First-principles data

Compound  Space group  experiment  Functional  Result
Cs2CdBr4  No. 139  -  r²SCAN  formation energy -1.66 eV per atom
PbTa2O6  Cmm2  -  r²SCAN  density 8.81 g/cm³; energy above competing phases 46 meV/atom; cohesive energy 6.70 eV/atom
Ba2BiTe  No. 12  -  r²SCAN+rVV10  net magnetic moment 0.00 μB per atom
Tl2HgGeTe4  I-42m  -  Slack's formula on r²SCAN+rVV10's elastic constants  lattice thermal conductivity at 300 K by Slack's formula 1.0 W/(m K)
MoPtAl6  No. 129  -  r²SCAN  net magnetic moment 0.00 μB per atom
Rb2AgVSe4  No. 70  -  HSE06  calculated least direct gap 2.10 eV
Cs2MgF4  No. 139  -  G0W0 from r²SCAN  least direct gap by G0W0 from r2SCAN 10.54 eV; excess of the least direct gap over the band gap by G0W0 from r2SCAN 0.18 eV
rock-salt RbI  Fm-3m  band gap = 6.1 eV (rocksalt)  HSE06  calculated band gap 4.84 eV